formula; space group; method; result; measured
orthorhombic AuPO3; Ima2, orthorhombic; HSE06; total magnetic moment per atom 0.00 μB per atom; -
orthorhombic Rh2O3 (rhodium(III) oxide); Fddd, orthorhombic; DD-r²SCANH with spin-orbit coupling; theoretical bandgap 1.02 eV; Rh2O3 (I, R-3c): band gap 1.4 eV